Simulation summary

r2SCAN run on Cu₂ZnGeS₂Se₂ (Fmm2) finished: frequency of the lowest Γ-point optical mode (negative values denote imaginary frequencies) = 69.97 cm-1, directionally averaged lattice thermal conductivity κL at 300 K = 6.673 W/m·K, average κL at 300 K (isotopically pure) = 6.751 W/m·K
r2SCAN run on BaCa₂Se₂S (Imm2) finished: static dielectric constant = 18.4
TM run on Ga3AlAsSb2P (Pm) (remark: doubtful: the cell isn't fully relaxed) finished: formation energy from the elements = -0.20 eV/atom
PBEsol run on ZrMo2N (P4/nmm) (remark: without LO-TO splitting) finished: highest Γ-point phonon frequency = 558 cm-1
r2SCAN run on CuAl2-type FeSn₂ (remark: not the ground state) finished: lattice parameter a = 6.605 Å, unit-cell edge length c = 5.315 Å, mass per unit volume = 8.400 g/cm3, mean nearest-neighbor separation = 2.760 Å, average bond length from Fe to its 10 closest atoms = 2.781 Å [experimental value: a = 6.539, c = 5.325 Å (C16)]
HSE06 run on KNaSrSn (F4̄3m) finished: computed energy gap = 1.26 eV
TM run on WPt2Cu (P4/mmm), -1.5% biaxial strain in the (100) plane finished: average DOS within approximately ±0.2 eV of the Fermi level = 0.445 states/eV per atom, mean Fermi speed = 5.500 10⁵ m/s, strain energy Es = 9.963 meV/atom, average in-plane stress (tensile positive) = -7.447 GPa
r2SCAN+D3(BJ)-ATM run on YScIn₂N₄ (C2/m) finished: atomic volume = 12.7 Å3/atom
HSE06 run on wurtzite BeS, (0001) in-plane biaxial strain of +2% finished: computed direct band gap = 5.958 eV
r2SCAN run on Sn₃Ge₂C (I4̄m2), uniaxial strain ∥ [001]: +2% finished: mean lateral strain ε_lat = -0.581 %
PET-MAD-S 1.6 (machine-learned potential) run on Mg₄ZnS₂Te₃ (R3m) finished: stiffness matrix element C44 = 16.27 GPa, Poisson's ratio (Voigt–Reuss–Hill average) = 0.315, longitudinal wave velocity of the polycrystalline aggregate = 4.399 km/s, aggregate shear-wave velocity VS = 2.288 km/s, Debye characteristic temperature from elastic data = 251.2 K
r2SCAN run on MoMn₂Al (Fm3̄m), (001) in-plane biaxial strain of -4.5% (remark: doubtful) finished: average DOS within approximately ±0.2 eV of the Fermi level = 0.485 states/eV per atom, mean Fermi speed = 2.977 10⁵ m/s, spin polarization P close to the Fermi level = -17.34 %, maximum local spin moment = 3.371 Bohr magnetons, strain energy Es = 24.61 meV/atom, average in-plane stress (tensile positive) = -5.566 GPa
HSE06 run on ScRhZnAu (Pmmm) (remark: doubtful: it includes the strain energy of another functional's geometry) finished: formation energy from the elements = -0.73 eV/atom
SevenNet-0 (machine-learned potential) run on MoRu₄Al₃ (P4/mmm) finished: frequency of the lowest Γ-point optical mode (negative values denote imaginary frequencies) = 48.76 cm-1
r2SCAN+D3(BJ) run on NaLiSc₂Te₄ (I4̄), lattice fixed to that of NaLiGa₂Te₄ finished: computed direct band gap = 2.313 eV
MS-PBEl run on In4NAs2Sb (R3m) finished: average DOS within approximately ±0.2 eV of the Fermi level = 0.104 states/eV per atom
PBEsol run on Li₂PbCl₄ (C2/m) finished: computed direct band gap = 3.916 eV
r2SCAN+D3(BJ)-ATM run on Be₂ZnCdTe₄ (Pm) finished: frequency of the lowest Γ-point optical mode (negative values denote imaginary frequencies) = 41.91 cm-1, ε∞ (isotropic average) = 7.374, long-wavelength index of refraction (isotropic average) = 2.716
r2SCAN run on TiSi₃C₄ (Amm2), (001) in-plane biaxial strain of +1% finished: strain energy Es = 2.348 meV/atom, average in-plane stress (tensile positive) = 3.457 GPa
HSE06 run on TiIrRhCu (F4̄3m) finished: average DOS within approximately ±0.2 eV of the Fermi level = 0.462 states/eV per atom, mean Fermi speed = 5.980 10⁵ m/s
PBEsol run on Cd₃Zn₂Se₂Te₃ (R3m), (0001) in-plane biaxial strain of +0.75% finished: strain energy Es = 0.886 meV/atom, average in-plane stress (tensile positive) = 0.645 GPa
PBEsol run on In₃GaSb₄ (I4̄2m) finished: stiffness matrix element C44 = 29.64 GPa, Poisson's ratio (Voigt–Reuss–Hill average) = 0.282, calculated Vickers hardness (empirical relation) = 3.441 GPa, longitudinal wave velocity of the polycrystalline aggregate = 3.640 km/s, aggregate shear-wave velocity VS = 2.005 km/s, Debye characteristic temperature from elastic data = 207.4 K
HSE06 run on CSi₂ (I4₁/amd) finished: computed energy gap = 0.00 eV
BLYP run on Ag3Au2Zn (P4/mmm), on the lattice of Mg3Au2Zn finished: average DOS within approximately ±0.2 eV of the Fermi level = 0.292 states/eV per atom